Computed values

| Crystal | Space group | Case | Method | Remark | Result |
|---|---|---|---|---|---|
| SiO2 | P42/mnm | (001) surface, rutile-type structure, 16.0 Å slab, relaxed in the 1×1 cell, cut between atomic planes 1.33 Å apart, with Si and O outermost on both sides | r2SCAN meta-GGA | may depend on the slab's thickness; may be a surface state | ionisation potential (vacuum level minus highest occupied level) 6.85 eV |
| tetragonal BTO(0 0 1) slab | P4mm | tetragonal perovskite structure, 16.5 Å slab, with a stepped cut in a cell of 7.94 × 7.94 Å | r2SCAN meta-GGA | in r2SCAN the structure is unstable, or nearly so, even before it's strained; may depend on the slab's thickness; may be a surface state | IP (minimum of 2 distinct values) 2.67 eV; ionisation potential, upper of its 2 distinct values 3.78 eV |
| cubic cadmium sulphide(1 1 1) slab | F-43m | stepped cleavage, slab 20.4 Å thick, in-plane lattice vectors of 8.31 and 8.31 Å at 60° to each other | r2SCAN meta-GGA | may depend on the slab's thickness; may be a surface state | IP (minimum of 2 distinct values) 5.35 eV; ionisation potential, upper of its 2 distinct values 5.62 eV |
| rhombohedral LN(10-10) slab | R3c | LiNbO<sub>3</sub>-type structure, 13.3 Å slab relaxed in a 1×1 surface cell, cleaved between atomic planes 1.13 Å apart, O-terminated on both faces | r2SCAN meta-GGA | a lower magnetic state may have been missed; a lower structure may be missing; may depend on the slab's thickness; may be a surface state | IP (minimum of 2 distinct values) 7.53 eV; ionisation potential, upper of its 2 distinct values 8.15 eV |
| cubic lead(II) selenide(1 1 0) slab | Fm-3m | 17.5 Å thick slab, relaxed (1×1) surface cell, cleaved between planes 2.18 Å apart, both surfaces terminated by Pb and Se | r2SCAN meta-GGA | may be a surface state | ionisation potential (vacuum level minus highest occupied level) 4.69 eV |
| LiTaO3 | R3c | (10-11) surface, LiNbO3-type structure, 16.9 Å slab, relaxed in the 1×1 cell, a corrugated cut whose sides interlock by 0.60 Å, with O outermost on both sides | r2SCAN meta-GGA | may depend on the slab's thickness; the slab may have begun to change phase, so it may depend on the thickness; may be a surface state | IP (minimum of 2 distinct values) 4.53 eV; ionisation potential, upper of its 2 distinct values 5.96 eV |